Calculated properties

We ran DFT-PBEsol on Li₅NaP₂ (P3m1) (-2% equibiaxial strain in (0001)) (remark: without LO-TO splitting) and found that its highest-frequency Γ mode without LO–TO splitting is 489 cm⁻¹.

When tetragonal hafnium oxide (-1% equibiaxial strain in (110)) is calculated with DFT-PBEsol, the strain perpendicular to the (110) plane is 0.402 %.

We ran DFT-r2SCAN on NbTaTiN₃ (Imm2) (biaxially strained by +3.6% in the (010) plane, cell otherwise fixed) and found that its D(E) averaged from about 0.2 eV below to about 0.2 eV above EF is 0.324 states/eV per atom, its strain energy is 52.43 meV per atom and its avg. in-plane stress (+ = tension) is 21.00 GPa.

When Cr₂NiSe₄ (Fd3̄m) (-0.75% [001] uniaxial strain) is calculated with MACE-MPA-0 (machine-learned potential), the average volume per atom is 19.3 A^3/atom.

When SnZrO₄ (C2) (+1% equibiaxial strain in (001)) is calculated with MACE-MPA-0+D3(BJ) (machine-learned potential), the average volume per atom is 23.4 A^3/atom.

We ran DFT-PBEsol on IrAl2 (P4/mmm) and found that its a-axis length is 4.252 Å, its c-axis lattice parameter is 2.794 Å, its ρ is 8.091 g/cc and its average nearest-neighbor distance ⟨dNN⟩ is 2.544 Å.

We ran GFN1-xTB (tight binding) on AlGa₂As₃ (Imm2) (+1% equibiaxial strain in (001)) and found that its lowest optical-branch frequency at the BZ center (negative for an imaginary mode) is 62.44 cm⁻¹.

We ran PBE+U on IrNiBa₃O₆ (R3̄c) and found that its net magnetic moment μ is 0.09 μ_B/atom.

When HfZrCl8 (P2) (+3% biaxial strain in the (001) plane) is calculated with DFT (LDA) (remark: doubtful), the direction-averaged hole mass mh (harmonic mean) is 2.134 mₑ.

When TaSiC₂ (P4̄m2) is calculated with DFT-PBE, the average volume per atom is 12.5 A^3/atom.

When a sheet of VZrHfSe₆ (in-plane εxx = εyy = +0.5%) is calculated with PW91, the D(E) averaged from about 0.2 eV below to about 0.2 eV above EF is 0.658 states/eV per atom, the spin polarisation of the electronic states near the Fermi level is 36.67 % and the largest atomic spin magnetic moment is 1.725 μ_B.

We ran rVV10 on B2NP (Amm2) and found that its calculated minimum direct energy gap is 1.365 eV.

When In₂SmLu (Fm3̄m) is calculated with LDA (VWN) (remark: not the ground state), the D(E) averaged from about 0.2 eV below to about 0.2 eV above EF is 2.945 states/eV per atom, the average vF is 1.109 10⁵ m/s, the spin polarisation of the electronic states near the Fermi level is 78.13 % and the largest atomic spin magnetic moment is 5.669 μ_B.

When AgCoBr₂ (R3m) is calculated with SevenNet-l3i5 (machine-learned potential), the formation energy is -0.04 eV atom⁻¹.

When Ag3CuI4 (P-43m) (+0.8% biaxial strain in the (110) plane) is calculated with PBE+D3(BJ) (remark: doubtful: it includes the strain energy of another functional's geometry), the strain energy is 3.148 meV per atom.

When Ga₄Al₂P₃As₃ (P1) (-1% [010] uniaxial strain) is calculated with PET-MAD-S 1.6+D3(BJ) (machine-learned potential), the average volume per atom is 21.1 A^3/atom.